crystal, space group, system, experiment, method, calculated band gap [eV]
trigonal K2PbSnAs2, P3m1, -, -, HISS+SOC, 0.7
orthorhombic Mg3SSe2(100), Immm, 9.5 Å thick film, -, HSEsol, 1.9
LaPtAuAl2, -, "(100) film, about 9 Å thick (on the ordered crystal's own axes), with Mg for the outermost Al", -, HSEsol, 0.0
FeB, Cmcm, -, "FeB (Pnma): band gap = 0 eV (a metal, no gap)", PBEsol+DMFT, 0.0
hexagonal La3PdSn3Ge2, P-62m, -, -, BEEF-vdW, 0.0
hexagonal BaCeN2, P63/mmc, -, -, HISS, 1.8
orthorhombic LaGa4Al(110), Cmcm, 8.6 Å thick film, -, HSE06 hybrid DFT, 0.0
Ga2Al2P3As, P3m1, "(11-20) surface, 5.8 Å film", -, r2SCAN meta-GGA, 1.4
tetragonal ZnO (zinc monoxide), I4/m, -, ZnO (P63mc): band gap = 3.2 eV (bulk), HSE06 hybrid DFT, 2.8
W2RuNi, I4/mmm, -, -, r²SCAN+rVV10, 0.0
monoclinic AuO(110), P21/c, 10.9 Å thick film, -, HSE06 hybrid DFT, 0.5
CaBi2F8, -, "slab model of the (100) surface, thickness: approx. 8 Å, indexing: ordered cell, substitution: Cl for outermost F", -, HISS, 2.2